According to DFT-PBEsol, triiron aluminide [#221] (at 12 GPa) has a volume of 11 Å^3/atom.

At the PET-OMat-S (machine-learned potential) level, Tl2MnCoBr6 [#164] shows a volume of 31 Å^3/atom.

At the PET-OMat-S (machine-learned potential) level, Ca2ZnO3 [#71] (under biaxial strain of +1.2% in the (001) plane) shows a volume of 13 Å^3/atom.

According to MACE-MPA-0 (machine-learned potential), ordered Ba0.5Sr0.5TiO3 [#225] has a volume of 13 Å^3/atom.